Computed values

formula; symmetry; case; theory; remark; result
orthorhombic dinickel silicide (Ni2Si); No. 62; K in solid solution, rich limits set by the pure elements or spontaneous vacancies, ignoring other compounds; optB86b-vdW on r²SCAN geometries; "the same calculation in r2SCAN missed its lab check; this route is in doubt"; "equilibrium E_a for Ni-vacancy-assisted diffusion from the ground-state site, Ni-rich 4.01 eV; Q (V_Ni mechanism, equilibrium, Si-rich, from the most stable site) 1.37 eV"
trigonal Ni2Al3; No. 164; Cu in solid solution, rich limits set by the pure elements or spontaneous vacancies, ignoring other compounds; optB86b-vdW on r²SCAN geometries; the same calculation in r2SCAN missed its lab check; "equilibrium E_a for Ni-vacancy-assisted diffusion from the ground-state site, Ni-rich 5.16 eV; Q (V_Ni mechanism, equilibrium, Al-rich, from the most stable site) 3.02 eV"